Simulation summary

* cubic O3Y2 (Ia-3), pair made of Ca replacing Y and Ca replacing Y, charge -1, spin 1/2, on the Y site with 6 O at a mean 2.28 Å and the Y site with 6 O at a mean 2.28 Å, about C1 symmetry, nucleus: Ca with 6 O at 2.30 to 2.49 Å, part of the defect, 2.49 Å from the atom with the most spin: HSE (remark: this charge is never the stable one; the isotropic part lacks core polarization) principal ⁴³Ca hyperfine value (smallest in size) 0.95 MHz, principal ⁴³Ca hyperfine value (middle in size) 1.62 MHz, principal ⁴³Ca hyperfine value (largest in size) 1.73 MHz